CH2CH* → CH2* + CH* on Si-terminated TaSi2(10-12) / harmonic transition-state theory on optB88-vdW//rev-vdW-DF2 (remark: the same calculation in rev-vdW-DF2 missed its lab check on barriers) / lg(k_fwd/s⁻¹) at 200 °C: 5.9 / lg(k_fwd/s⁻¹) at 300 °C: 7.1 / lg(k_fwd/s⁻¹) at 400 °C: 8.0
otherwise clean Si(001)-(2×1) with one subsurface P atom directly below the reaction site, reaction H* + H* → H2(g) (recombinative desorption) at neighbouring atoms of two dimers in one row (Si-H and Si-H), in-plane supercell area 2.36 nm² / r2SCAN+rVV10 (remark: a bare dimer is flat rather than buckled in some state) / ZPE(separated products) − ZPE(initial state): -0.16 eV
VSi2 (space group P6222), (20-21) surface, outer planes as cut: VSi2/Si/VSi/VSi2 at depths of 0.0/0.6/0.7/1.3 Å / optB88-vdW//rev-vdW-DF2 (remark: not checked against measurements) / surface energy γ: 2.24 J/m²
InGaZnO4 (amorphous, low density, 5.24 g/cm³), O atom (bonded to 2 In and 2 Zn; 3.19 Å from the defect) at interstitial H (charge +1; as a hydroxyl; nearest metals In at 2.6 Å, Zn at 2.6 Å, Ga at 2.7 Å, In at 2.8 Å and Zn at 2.8 Å) / r2SCAN meta-GGA (remark: not checked against measurements; a learned potential made the glass; without the cell's charged background, about 0.2 eV higher per unit of positive charge; with the core hole its sign may differ) / ΔE_B(O 1s, initial state) with respect to the pristine-film O average: 0.08 eV / initial-state contribution to the O 1s binding energy shift, referenced to the same atom with no defect present: 0.38 eV
amorphous mixed oxide of indium, gallium and zinc in the atomic proportions 2:2:1, 14 Zn atoms, pristine structure from quench run 5 / r2SCAN with semicore states (remark: such values missed their lab check; a learned potential made the glass) / ⁶⁷Zn C_Q magnitude averaged over all sites: 18.1 MHz / magnitude of the ⁶⁷Zn quadrupole coupling constant C_Q averaged over the 12 atoms with 4 O nearest neighbors: 18.9 MHz
tetragonal GeSi3 (space group No. 115), interstitial silver atom (Ag_i), chemically ordered alloy, elemental reservoirs (Δμ_i = 0 for all species) / r2SCAN with HSE06 band edges (remark: a lower state may be missing; not checked against measurements) / formation energy with the Fermi level at midgap: 2.32 eV / ground-state defect charge for E_F − E_V = E_g/2: 1 e
the gas-phase reaction AsCl2(NH2) → AsCl2 + NH2 / CCSD(T)//PBE0-D3(BJ) (remark: not checked against measurements) / bond strength as the dissociation enthalpy at T = 298 K: 287.4 kJ/mol
surface reaction BH3(ads) + Cl(ads) → BH2(ads) + HCl(ads) on Mo(110) bearing 5.3 preadsorbed Cl per nm², slab cell with a surface area of 1.12 nm² / harmonic transition-state theory on rev-vdW-DF2 (remark: this method missed its lab check on clean surfaces' barriers; the layer rearranges into a higher form than its reference, and a lower one may exist) / log10(k_f/s⁻¹) at 200 °C, per site at unit coverages: -6.8 / log10(k_f/s⁻¹) at 300 °C, per site at unit coverages: -3.1 / log10(k_f/s⁻¹) at 400 °C, per site at unit coverages: -0.5
layer of N adatoms on the (100) surface of CoSi with mixed Co-Si termination, slab cell with a surface area of 1.17 nm² / rev-vdW-DF2 (remark: not checked against measurements; the surface itself rearranges; at best metastable in rev-vdW-DF2; may be far too high, as forms that rebuild the surface were set aside) / mean formation energy per adsorbate at 11.1 per nm², against N2(g): 0.04 eV / mean formation energy per adsorbate at 12.8 per nm², against N2(g): 0.06 eV
Ru(0001) + 4.0 F nm⁻² (terrace), etch step *RuO + *F → RuOF(g) (the Ru is an adatom, and takes F from the terrace), 1.01 nm² slab cell / r2SCAN+rVV10 (remark: not checked against measurements; the open-shell product is less sure) / overall reaction energy to the desorbed products: 4.63 eV
zircon (ZrSiO4), hydrogen substituting for oxygen (H_O) / r2SCAN with HSE06 band edges (remark: the carriers may be the host's own; a further charge may be stable; this method missed its lab check) / most positive thermodynamically stable charge state: 1 e / lowest stable charge state: -1 e
the reaction CH2OH* → CHOH* + H* on N/Ti-terminated TiN(100) / harmonic transition-state theory on optB88-vdW//rev-vdW-DF2 (remark: the same calculation in rev-vdW-DF2 missed its lab check on barriers) / lg(k_fwd/s⁻¹) at 200 °C: -4.9 / lg(k_fwd/s⁻¹) at 300 °C: -1.9 / lg(k_fwd/s⁻¹) at 400 °C: 0.2 / base-10 logarithm of the per-site reverse rate constant in s⁻¹ at 300 °C and unit coverages: 8.1